[DFT (r2SCAN)] zinc-blende BeS in F-43m, -0.75% uniaxial strain along [001]: total energy per atom referenced to zero strain = 0.342 meV/atom, σ_uniaxial (tensile > 0) = -0.948 GPa
[vdW-DF2] InGa3Se3S in P3m1, #156, +4.5% strain along [1-100], no Poisson relaxation: total energy per atom referenced to zero strain = 10.71 meV/atom, σ_uniaxial (tensile > 0) = 2.513 GPa
[PET-OMat-S (machine-learned potential)] In2GaAlN4 in Cm, #8, +1% uniaxial strain parallel to [100]: total energy per atom referenced to zero strain = 0.831 meV/atom, σ_uniaxial (tensile > 0) = 1.962 GPa
[PET-OMAD-S (machine-learned potential)] MoSSe, sheet, in-plane εxx = εyy = +1%: total energy per atom referenced to zero strain = 2.836 meV/atom, average in-plane stress (tensile positive) = 1.517 N/m
[PBE+D3(BJ)] WSSe in P-3m1, #164, -2.4% uniaxial strain parallel to [1-100]: total energy per atom referenced to zero strain = 7.844 meV/atom, σ_uniaxial (tensile > 0) = -5.588 GPa
[DFT (PBE)] CuGaI4 in I-4, #82, (001) in-plane biaxial strain of +0.75%: total energy per atom referenced to zero strain = 0.335 meV/atom, mean in-plane normal stress in the tension-positive convention = 0.043 GPa
[rigid-ion Morse (force field)] Ba2SnTiO6 in P4/mmm, #123, (001) in-plane biaxial strain of +0.8%: total energy per atom referenced to zero strain = 1.367 meV/atom, mean in-plane normal stress in the tension-positive convention = 2.012 GPa
[PET-OMat-S (machine-learned potential)] ScInN2 in R-3m, +3.6% biaxial strain in the (0001) plane, other dimensions held: total energy per atom referenced to zero strain = 41.73 meV/atom, mean in-plane normal stress in the tension-positive convention = 13.89 GPa
[DFT (PBEsol)] HfSiS in P4/nmm, #129, +2% equibiaxial strain in (001), other strain components zero: total energy per atom referenced to zero strain = 14.01 meV/atom, mean in-plane normal stress in the tension-positive convention = 6.614 GPa
[EAM (force field)] FePt2Ni in P4/mmm, #123, +1% uniaxial strain parallel to [001]: total energy per atom referenced to zero strain = 0.242 meV/atom, σ_uniaxial (tensile > 0) = 0.630 GPa
[EAM (force field)] PtPdAu6 in P4/mmm, #123, (001) in-plane biaxial strain of +2.4%: total energy per atom referenced to zero strain = 4.730 meV/atom, mean in-plane normal stress in the tension-positive convention = 1.767 GPa
[MEAM (force field)] titanium monoaluminide (TiAl) in P4/nmm, #129, -1.5% strain along [100], no Poisson relaxation: total energy per atom referenced to zero strain = 2.191 meV/atom, σ_uniaxial (tensile > 0) = -2.844 GPa